Within r2SCAN+rVV10, the CsCl (110) (Pm3̄m)/CsPbCl₃ (110) (Pm3̄m) interface is found to have a work of separation of 0.231 J/m², a shortest distance across of 3.00 Å and an interface dipole of -0.964 eV. Cd₃GeO₅ (No. 4) was studied in r²SCAN, where its bulk modulus equals 121 GPa. Cmm2 V2MoO8(010) on F-43m AlP(110) was studied in r2SCAN+rVV10 with HSE06 band edges, where its valence offset (film less substrate) equals -0.609 eV and its conduction offset (film less substrate) equals -0.927 eV. the ZrO₂ (101) (P4₂/nmc)/Ag₂GeS₃ (100) (Cmc2₁) interface was studied in r2SCAN+rVV10, where its work of separation equals 0.395 J/m², its shortest distance across equals 2.42 Å and its interface dipole equals 0.388 eV. Within r2SCAN+rVV10 with HSE06 band edges, I4/mmm SnF4(001) on F-43m AlAs(110), fit 2 is found to have a valence offset (film less substrate) of -4.74 eV and a conduction offset (film less substrate) of -1.18 eV. Within r2SCAN+rVV10, the GeTe (111) (Fm3̄m)/GeS (100) (Pnma) interface is found to have a work of separation of 0.410 J/m², a shortest distance across of 2.92 Å and an interface dipole of 0.591 eV. monolayer PtO₂ stacked on monolayer MgAl₂S₄ was studied in r2SCAN+rVV10 with HSE06 band edges, where its electron barrier from the lower sheet into the upper equals -1.83 eV. Within a dielectric-dependent hybrid + spin-orbit coupling, the SrSnO₃/PbSnO₃ heterojunction, coherently strained to (001)-oriented PbSnO₃ is found to have a hole barrier from the first layer into the second of -1.20 eV, a calculated first layer's gap of 4.18 eV and a calculated second layer's gap of 3.00 eV. Cmcm CaTi2O4(001) on Fd-3m Si(110) was studied in r2SCAN+rVV10, where its shortest distance across equals 2.83 Å and its interface dipole equals -2.69 eV. a SrF₂ (110) (Fm3̄m)/LaCuOSe (102) (P4/nmm) junction was studied in r2SCAN+rVV10 with HSE06 band edges, where its valence offset (film less substrate) equals -5.42 eV and its conduction offset (film less substrate) equals 1.03 eV. Within a dielectric-dependent hybrid + spin-orbit coupling, the β-Ga₂O₃/β-(Al₀.₇₅In₀.₂₅)₂O₃ heterojunction, coherently strained to (001)-oriented β-Al₀.₅Ga₁.₅O₃ (remark: this method failed a lab check: barrier for holes) is found to have a hole barrier from the first layer into the second of 0.206 eV. Within r2SCAN+rVV10, the NaCl (100) (Fm3̄m)/BeTe (100) (F4̄3m) interface is found to have a work of separation of 0.509 J/m², a shortest distance across of 2.12 Å and an interface dipole of -2.99 eV. Pmmn Cu3Al(100) on Pm-3m YAg(111) was studied in r2SCAN+rVV10, where its work of separation equals 2.49 J/m², its shortest distance across equals 2.60 Å and its contact potential equals 1.54 eV. Within r2SCAN+rVV10, I41/amd TiO2(112) on P-4m2 Ga2AsP(100) [zincblende (110)], fit 3 is found to have a work of separation of 0.450 J/m², a shortest distance across of 1.86 Å and an interface dipole of 0.0461 eV. Within r2SCAN+rVV10 with HSE06 band edges, a film of Au (111) (Fm3̄m) on ZnO (112̄0) (P6₃mc) (remark: this method failed a lab check: a barrier's change between two metals on one substrate) is found to have an electron barrier of 0.594 eV and a hole barrier of 1.93 eV. In experiments on Au on ZnO, the Schottky barrier for electrons is 0.65 eV (300 K). the NaBr (110) (Fm3̄m)/Sc₂Te₃ (001) (Fddd) interface was studied in r2SCAN+rVV10, where its work of separation equals 0.787 J/m², its shortest distance across equals 2.83 Å and its interface dipole equals -1.34 eV. Within r2SCAN+rVV10, the YOF (011̄2) (R3̄m)/Y₃TaO₇ (110) (C222₁) interface, lattice match 2 is found to have a work of separation of 2.08 J/m², a shortest distance across of 2.21 Å and an interface dipole of 0.389 eV. LiSi₂N₃ (No. 36) was studied in r²SCAN, where its energy of formation equals -1.32 eV per atom. Within r2SCAN+rVV10 with HSE06 band edges, the interface between Ir (111) and HfSiO₄ (101) is found to have an electron barrier of 4.69 eV. the Cu (111) (Fm3̄m)/ZnS (110) (F4̄3m) interface, lattice match 3 was studied in r2SCAN+rVV10, where its shortest distance across equals 2.26 Å and its interface dipole equals 0.189 eV. I-42d ZnSnAs2(110) on Pm-3m CsBr(110) was studied in r2SCAN+rVV10 with HSE06 band edges, where its valence offset (film less substrate) equals 2.91 eV and its conduction offset (film less substrate) equals -2.02 eV. the BaZnF₄ (010) (Cmc2₁)/ZnGa₂O₄ (110) (Fd3̄m) interface was studied in r2SCAN+rVV10, where its work of separation equals 0.821 J/m², its shortest distance across equals 2.14 Å and its interface dipole equals -1.24 eV. the InN (0001)B (P6₃mc)/V₂O₅ (001) (P2₁/m) interface, lattice match 2 was studied in r2SCAN+rVV10, where its shortest distance across equals 2.23 Å. the ZnO (101̄0) (P6₃mc)/Al₂O₃ (011̄2) (R3̄c) interface was studied in r2SCAN+rVV10, where its work of separation equals 1.39 J/m², its shortest distance across equals 1.86 Å and its interface dipole equals 0.360 eV. the AlGaAs (25% Al)/GaAsSb (18.75% Sb) heterojunction, coherently strained to (001)-oriented GaAs was studied in HSE06 + spin-orbit coupling, where its electron barrier from the first layer into the second equals -0.183 eV, its hole barrier from the first layer into the second equals -0.451 eV, its calculated first layer's gap equals 1.62 eV and its calculated second layer's gap equals 0.989 eV. a BaCO₃ (001) (Pnma)/4H SiC (0001)A junction was studied in r2SCAN+rVV10 with HSE06 band edges, where its valence offset (film less substrate) equals -3.90 eV and its conduction offset (film less substrate) equals -0.776 eV. the NdOBr (001) (P4/nmm)/Zn₂SnO₄ (010) (Imma) [spinel (110)] interface was studied in r2SCAN+rVV10, where its work of separation equals 0.341 J/m², its shortest distance across equals 3.06 Å and its interface dipole equals -0.811 eV. Within r2SCAN+rVV10 with HSE06 band edges, Ag (111)/MoSi₂N₄ monolayer (remark: this method failed a lab check: a barrier's change between two contacts, against spectra) is found to have an electron barrier of 0.0878 eV and a hole barrier of 2.29 eV. a film of TiSi (110) (Pnma) on BeSe (110) (F4̄3m) was studied in r2SCAN+rVV10 with HSE06 band edges (remark: this method failed a lab check: a barrier's change between two metals on one substrate), where its electron barrier equals 1.18 eV and its hole barrier equals 2.16 eV. an AlWO₄ (201̄) (C2/m)/MoS₂ (0001) (R3m) junction was studied in r2SCAN+rVV10 with HSE06 band edges, where its valence offset (film less substrate) equals -1.60 eV and its conduction offset (film less substrate) equals -0.679 eV. Pmmn Ag3Sn(001) on P63/mmc BN(0001) was studied in r2SCAN+rVV10 with HSE06 band edges (remark: this method failed a lab check: a barrier's change between two metals on one substrate), where its electron barrier equals 2.77 eV and its hole barrier equals 2.75 eV. Within r2SCAN+rVV10, B₂F₄ (No. 14) is found to have a density of 2.17 g/cm³, an energy above competing phases of 139 meV/atom and a cohesive energy of 5.19 eV/atom. Experiment gives it a density of 1.92 g/cm³ (monoclinic, calculated from unit cell).